LiCa3NiO6 in R-3c / r2SCAN / bulk modulus 124 GPa
VMn$_8$Si$_2$B$_9$ (010) in #63 / r2SCAN / surface energy 1.8 J/m²
Ba$_5$SrMg$_2$Si$_4$O$_{16}$ (001) in #5 / r2SCAN / ionization energy 5.7 eV
2H-CuAlO$_2$ in #194 / r2SCAN / calculated least direct gap 2.82 eV
CsTi$_6$C$_4$O$_4$ in #11 / r2SCAN / volume 13 Å³ per atom
TbIrSi (112) in #62 / PBEsol / surface energy 1.7 J/m²
ZnBeSiO$_4$ in #148 / HSE06 / calculated band gap 6.0 eV
β-BaZn2As2 in I4/mmm, (105) surface / r2SCAN / surface energy 0.5 J/m²
ScPb$_2$ (10$\bar{1}$3) in #180 / r2SCAN / work function 3.9 eV
CdB2O4 in I-4, ion: Cu, by: interstitial, directions: 1 / r2SCAN (on a learned potential's structures, which DFT didn't relax again where its forces were small, with any size correction from that potential's own relaxations) / migration barrier for interstitial Cu along the easiest path 1.73 eV
BaTa$_{10}$Ru$_8$ in #123 / r2SCAN / magnetic moment 0.0 μB per atom
CsHg$_2$ (101) in #74 / r2SCAN (remark: on (101), O next to Cs, H to Cs and Hg) / barrier to splitting adsorbed H2O in r2SCAN 1.41 eV / barrier to splitting gaseous H2O in r2SCAN 0.93 eV / transition-state energy for splitting H2O in r2SCAN 0.93 eV